Calculated properties

Task: estimate the DFT (r2SCAN) result for TlZnPdF6 in Imma.
Answer: theoretical band gap 0.95 eV

Task: estimate the r2SCAN+rVV10 shifted to the HSE06 gap result for RuZnRbBr₆ in P312, #149.
Answer: theoretical onset above band gap 0.11 eV, onset of direct absorption at 10 per μm 3.31 eV, direct absorption at 589 nm 9.2 per μm and efficiency of an ideal solar cell 0.5 μm thick by direct absorption 14.3 %

Task: estimate the DFT (r2SCAN) result for Zr₃AsP₂ in P6₃/mmc, #194.
Answer: electrons per atom (filled shells, P 3p) 3.8 and band centre from the Fermi level (filled shells, P 3p) -4.27 eV

Q: What does DFT (r2SCAN) give for Pt₂PdAgO₆ in Cmmm, #65?
A: The states at Fermi level with spin-orbit coupling is 0.26 per eV per atom.

Task: estimate the DFT (r2SCAN) result for MoCrAs2 in Imm2.
Answer: plasma frequency 2.13 eV, rms Fermi velocity 2.89 ×10⁵ m/s, resistivity times mean free path 35.8 ×10⁻¹⁶ Ω m², lowest plasma frequency 0.49 eV, highest plasma frequency 3.29 eV and resistivity times mean free path along best axis 16.9 ×10⁻¹⁶ Ω m²

Task: estimate the DFT (r2SCAN) result for DyCuOSe in P4/nmm.
Answer: mean Bader basin volume (Dy) 14.4 Å³, mean Bader basin volume (Cu) 13.1 Å³, mean Bader basin volume (O) 12.0 Å³ and mean Bader basin volume (Se) 25.5 Å³

Task: estimate the r2SCAN shifted to the HSE06 gap + SOC result for BiYF₆ in Fm3̄m, #225.
Answer: refractive index at long wavelengths 1.48, electronic permittivity 2.19, refractive index at 589 nm 1.50, Abbe number 38, onset of direct absorption at 1 per μm 5.67 eV and theoretical onset above band gap 0.00 eV

Q: What does DFT (r2SCAN) give for ScAcTeO₆ in P312, #149?
A: The field gradient Vzz (Sc) is 2.53 ×10²¹ V/m², the field gradient's asymmetry (Sc) is 0.00, the quadrupole coupling size (Sc) is 13.5 MHz, the highest NQR line (Sc) is 2.89 MHz, the field gradient Vzz (Ac) is -18.3 ×10²¹ V/m² and the field gradient's asymmetry (Ac) is 0.00.